Compound; Symmetry; Case; Functional; Remark; Result
Fr2BiCu3F11; Cm; -; r2SCAN+U; the magnetic order is undecided; "maximum local moment m_max 0.81 μ_B; net magnetization 0.04 T; magnetic energy difference ΔE = E_other − E_FM (lowest-energy other order) -8 meV per magnetic atom"
MgMnO2; #166; -; r2SCAN meta-GGA; -; B_0 164 GPa
NiTcO3; #148; -; r2SCAN+U; -; "G 60 GPa; elastic modulus 163 GPa"
SnC; #164; -; r2SCAN+rVV10; the magnetic order is undecided; absolute spin polarisation at the Fermi level 9 %
Y4CoPd3Sb4; #215; double counting: fixed, bands: pbesol, kelvin: 600; PBEsol+DMFT at 600 K with a fixed double counting, paramagnetic; -; "DMFT-calculated electronic gap of the paramagnet 0.0 eV; mass enhancement m*/m from DFT+DMFT 1.62; γ_DMFT per f.u. 31.6 mJ/(mol K²); DMFT long-time local moment along one axis in the paramagnetic state, maximum over sites 0.66 μ_B; maximum DMFT instantaneous local moment √⟨m_z²⟩ 1.44 μ_B"
In2O; #164; -; r2SCAN meta-GGA; -; cell volume per atom 19.3 Å³/atom
Hf5C2; #166; -; r2SCAN meta-GGA; -; cell volume per atom 17.1 Å³/atom
MnIr3O8; Immm; -; r2SCAN meta-GGA; the magnetic order is undecided; total magnetic moment per atom 0.17 μ_B/atom
InSn2Sb; #122; -; r2SCAN+rVV10; -; cell volume per atom 35.2 Å³/atom
BaFe2O3(OH)2·9H2O; P-1; -; the RPA on the spins' coupling (on r2SCAN+U's orbitals); -; E_AFM − E_FM (RPA) -252 meV per magnetic atom
Fe2Rh3Al5; #123; -; r2SCAN meta-GGA; -; B_0 166 GPa
TiO(OH); #62; -; r2SCAN+U; -; B_0 108 GPa
FeBSe3; #2; -; r2SCAN+rVV10; -; formation enthalpy -0.22 eV per atom
Y4O5; #3; no spin; r2SCAN meta-GGA; -; "density 4.79 g/cm3; cohesive energy per atom 6.94 eV per atom"
CoPt2IrTe6; #160; -; r2SCAN+rVV10; -; cell volume per atom 23.5 Å³/atom
antifluorite Rb2O; Fm-3m; (111) surface; r2SCAN meta-GGA; -; specific surface energy 0.20 J m-2